First-principles data

We ran Boltzmann equation in the hybrid HSE06, with As's mass set to 31 on AgGaSi2AsP3 (#1) (temperature: 300, grain: 50, mass of: As, mass: 31.0) and found that its mean LTC at 300 K and 50 nm grain size from BTE calculations with the HSE06 hybrid functional after changing one element's atomic mass is 3.73 W/m·K.